First-principles data

GaPtTiLi [P63mc, #186]
functional: HSE06
mean atomic volume: 15 A^3/atom

Al2TeS4 [I4/m, #87], temperature: 300
functional: r2SCAN+rVV10
largest eigenvalue of κ_lat (r2SCAN, phonon BTE, T = 300 K): 9.57 W/m-K
direction-averaged phonon thermal conductivity of the isotopically pure crystal at 300 K from the Boltzmann transport equation with r2SCAN: 7.64 W/m-K
proportion of heat-carrying phonon scattering due to four-phonon interactions in an r2SCAN BTE calculation at 300 K: 6.4 %
phonon mean free path at 50% cumulative lattice thermal conductivity at 300 K (BTE, r2SCAN): 70.7 nm
κ_L along a at 300 K (BTE, r2SCAN): 6.44 W/m-K
phonon thermal conductivity along b at 300 K from r²SCAN Boltzmann transport calculations: 6.44 W/m-K